Simulation summary

compound  symmetry  system  functional  remark  result
wurtzite aluminum nitride  P6₃mc  Zn_Al defect, ground-state structure at each charge state q  r2SCAN meta-GGA  not checked against measurements  relaxation volume for q = -1, E_F at the VBM 3.9 Å^3; V_rel (q = -1, E_F = CBM) -2.8 Å^3; change in formation energy per unit tensile biaxial strain in the (001) plane for charge state -1 with the Fermi level at the valence band maximum -173 meV/%; dE^f/dε under [100] uniaxial tension, charge state -1, E_F = E_V -62 meV/%
β-Ga2O3  C2/m  Ge on Ga's site next to a vacancy of Ga, in the lowest form on its migration path  r2SCAN meta-GGA  not checked against measurements  relaxation volume for q = -2, E_F at the VBM 0.2 Å^3; V_rel (q = -2, E_F = CBM) -14.3 Å^3
o-hafnium oxide  Pca2₁  F_O-Hᵢ, ground-state structure at each charge state q  DD-r2SCAN  not checked against measurements  relaxation volume for q = -2, E_F at the VBM 7.1 Å^3; V_rel (q = -2, E_F = CBM) 3.4 Å^3; change in formation energy per unit tensile biaxial strain in the (001) plane for charge state -2 with the Fermi level at the valence band maximum -48 meV/%; dE^f/dε under [100] uniaxial tension, charge state -2, E_F = E_V 35 meV/%
m-zirconia  -  C_O-Hᵢ, ground-state structure at each charge state q  HSE06 hybrid DFT  not checked against measurements  relaxation volume for q = -1, E_F at the VBM 6.6 Å^3; V_rel (q = -1, E_F = CBM) 7.2 Å^3; change in formation energy per unit tensile biaxial strain in the (001) plane for charge state -1 with the Fermi level at the valence band maximum -135 meV/%; dE^f/dε under [100] uniaxial tension, charge state -1, E_F = E_V -65 meV/%
Au  Fm-3m  Ta on Au's site  r2SCAN meta-GGA  -  point-defect relaxation volume from a 216-site supercell calculation 0.2 Å^3; distance from the point-defect atom to the closest gold atom 2.87 Å; Bader charge of the Ta defect atom 1.72 e
face-centered cubic platinum  -  Zn_Pt defect  RPBE  the same calculation in PBEsol missed its lab check  defect relaxation volume -1.6 Å^3; strain derivative of the formation energy under tensile biaxial strain in the (111) plane 18 meV/%; slope of defect formation energy vs. axial tensile strain, uniaxial stress in the [100] direction 4 meV/%
HfZrO4  Pc  interstitial N, an ordered alloy, in the lowest form on its migration path  r2SCAN meta-GGA  a rival form or path lies close; not checked against measurements  relaxation volume for q = -3, E_F at the VBM 10.3 Å^3; V_rel (q = -3, E_F = CBM) 4.0 Å^3
FeSi-type cobalt monosilicide  -  Al_Co defect  r2SCAN meta-GGA  not checked against measurements  defect relaxation volume 6.9 Å^3; strain derivative of the formation energy under tensile biaxial strain in the (001) plane -132 meV/%; slope of defect formation energy vs. axial tensile strain, uniaxial stress in the [100] direction -48 meV/%
c-silicon  -  Snᵢ defect, in the lowest-energy configuration along its migration path  DFT (PBEsol)  the same calculation in r2SCAN missed its lab check  relaxation volume for q = +2, E_F at the VBM 23.0 Å^3; V_rel (q = +2, E_F = CBM) 17.0 Å^3
NiSi2  Fm-3m  B on Si's site  RPBE  not checked against measurements  defect relaxation volume -8.9 Å^3; strain derivative of the formation energy under tensile biaxial strain in the (001) plane 44 meV/%; slope of defect formation energy vs. axial tensile strain, uniaxial stress in the [100] direction 13 meV/%
alpha-Al2O3  R-3c  F on O's site next to a vacancy of Al, in its lowest form at each charge  DD-r2SCAN  not checked against measurements  relaxation volume of the defect with charge 0 3.7 Å^3
cubic PdAl  P2₁3  V_Pd defect  r2SCAN meta-GGA  -  point-defect relaxation volume from a 216-site supercell calculation -4.1 Å^3; d_min(vacancy–Al) 2.46 Å
MnP-type nickel monosilicide  Pnma  P_Si defect  r2SCAN meta-GGA  not checked against measurements  defect relaxation volume -0.1 Å^3; strain derivative of the formation energy under tensile biaxial strain in the (001) plane -9 meV/%; slope of defect formation energy vs. axial tensile strain, uniaxial stress in the [100] direction 1 meV/%
α-gallium nitride  -  Pdᵢ defect, in the lowest-energy configuration along its migration path  HSE06 hybrid DFT  not checked against measurements  relaxation volume of the defect with charge 0 20.5 Å^3
bixbyite In2O3  Ia-3  N on O's site, in its lowest form at each charge  DD-r2SCAN  not checked against measurements  relaxation volume of the defect with charge 0 2.6 Å^3
monoclinic IGZO  P2/m  W_In-Zn_Ga, chemically ordered cations, lowest-energy relaxed structure in each charge state  DD-r2SCAN  not checked against measurements  relaxation volume for q = +1, E_F at the VBM 3.5 Å^3; V_rel (q = +1, E_F = CBM) 7.2 Å^3
cubic yttrium oxide  -  Alᵢ defect, in the lowest-energy configuration along its migration path  HSE06 hybrid DFT  not checked against measurements  relaxation volume for q = +3, E_F at the VBM 16.7 Å^3; V_rel (q = +3, E_F = CBM) 30.6 Å^3
zinc-blende GaP  F-43m  Ti on Ga's site, in its lowest form at each charge  DD-r2SCAN  not checked against measurements  relaxation volume of the defect with charge 0 6.2 Å^3; lowest (most negative or least positive) strain derivative of the formation energy among defect orientations, (001) biaxial tension, q = 0 -52 meV/%; maximum dE_f/dε over defect orientations for biaxial tensile strain in the (001) plane, charge state 0 -17 meV/%; strain derivative of the defect formation energy for uniaxial stress along [110] (tensile strain positive), charge state 0, minimum over defect orientations -25 meV/%; maximum ∂E_form/∂ε over orientations, uniaxial tension along [110] with lateral relaxation, charge state 0 -8 meV/%
tetragonal ditantalum silicide  I4/mcm  off-center substitutional N at the Si site  r2SCAN meta-GGA  -  point-defect relaxation volume from a 192-site supercell calculation -3.3 Å^3; distance from the point-defect atom to the closest tantalum atom 1.99 Å; off-center displacement of the N defect atom 0.87 Å; Bader charge of the N defect atom -1.57 e
cubic boron nitride  F4̄3m  Zrᵢ defect, in the lowest-energy configuration along its migration path  HSE06 hybrid DFT  not checked against measurements  relaxation volume for q = +2, E_F at the VBM 26.8 Å^3; V_rel (q = +2, E_F = CBM) 27.8 Å^3
sinoite (disilicon dinitride oxide)  -  Cuᵢ defect, in the lowest-energy configuration along its migration path  DD-r2SCAN  not checked against measurements  relaxation volume for q = +1, E_F at the VBM -7.1 Å^3; V_rel (q = +1, E_F = CBM) 3.0 Å^3
3C-SiC  F-43m  interstitial Ti, in the lowest form on its migration path  r2SCAN meta-GGA  not checked against measurements  relaxation volume for q = +4, E_F at the VBM 17.3 Å^3; V_rel (q = +4, E_F = CBM) 15.5 Å^3
alpha-quartz silica  P3₂21  Os_Si defect, ground-state structure at each charge state q  DD-r2SCAN  not checked against measurements  relaxation volume for q = -1, E_F at the VBM 16.6 Å^3; V_rel (q = -1, E_F = CBM) -4.1 Å^3
cubic Al₂Sc  Fd3̄m  Alᵢ defect, near-⟨1-11⟩ Al-Sc split interstitial on the Sc site  r2SCAN meta-GGA  -  point-defect relaxation volume from a 96-site supercell calculation 23.9 Å^3
hexagonal niobium disilicide  P6₂22  Ge_Nb defect  r2SCAN meta-GGA  -  point-defect relaxation volume from a 243-site supercell calculation 4.4 Å^3; distance from the point-defect atom to the closest silicon atom 2.49 Å; off-center displacement of the Ge defect atom 0.62 Å; Bader charge of the Ge defect atom -0.19 e
cubic diamond (carbon)  -  B_C-V_C, in the lowest-energy configuration along its migration path  r2SCAN meta-GGA  the pair may not be bound; this method missed its lab check  relaxation volume for q = -2, E_F at the VBM 1.1 Å^3; V_rel (q = -2, E_F = CBM) -0.5 Å^3
beta-silicon nitride  -  Crᵢ defect, in the lowest-energy configuration along its migration path  DFT (PBEsol)  not checked against measurements  relaxation volume for q = +1, E_F at the VBM 2.9 Å^3; V_rel (q = +1, E_F = CBM) 5.0 Å^3
fcc Ir  Fm-3m  Cr on Ir's site  DFT (PBEsol)  this method missed its lab check  defect relaxation volume -2.6 Å^3; strain derivative of the formation energy under tensile biaxial strain in the (111) plane 93 meV/%; slope of defect formation energy vs. axial tensile strain, uniaxial stress in the [100] direction 27 meV/%
cubic tantalum  Im3̄m  off-center substitutional Cl at the Ta site  r2SCAN meta-GGA  -  point-defect relaxation volume from a 216-site supercell calculation 2.3 Å^3; distance from the point-defect atom to the closest tantalum atom 2.51 Å; off-center displacement of the Cl defect atom 0.90 Å; Bader charge of the Cl defect atom -0.99 e
wurtzite zinc oxide  P6₃mc  In_Zn-V_Zn, in the lowest-energy configuration along its migration path  r2SCAN meta-GGA  a rival form or path lies close; not checked against measurements  relaxation volume for q = -1, E_F at the VBM 3.2 Å^3; V_rel (q = -1, E_F = CBM) 1.5 Å^3
rocksalt magnesium oxide  -  Oᵢ defect, ground-state structure at each charge state q  r2SCAN meta-GGA  not checked against measurements  relaxation volume for q = +1, E_F at the VBM 13.6 Å^3; V_rel (q = +1, E_F = CBM) 23.4 Å^3
cubic nickel monoaluminide  Pm3̄m  Fᵢ defect, most favorable position, F surrounded by 2 Al and 2 Ni atoms  r2SCAN meta-GGA  rough, from a coarse k-mesh  defect relaxation volume 13.8 Å^3